Within r²SCAN, Sc2MnB2 in P4/mbm (plane: (0 0 1), along: 1 0 0) is found to have an ideal shear strength of the (001) planes along a of 19.5 GPa and a shear strain at the peak stress of 20 %.
NiSe5Te in P1, #1 was studied in r²SCAN+rVV10, where its volume equals 24.2 Å³ per atom.